interstitial O impurity in the Σ23 (5 -14 3)/(-5 -13 6) asymmetric boundary of bcc Mo, misorientation angle 40.5° (site ranked 3 of 86 from the most stable by a learned potential, 0.66 solute atoms per nm²) was studied in DFT-PBEsol (remark: not checked against measurements), where its segregation energy from its most stable site in bulk Mo (negative if bound) equals -2.45 eV.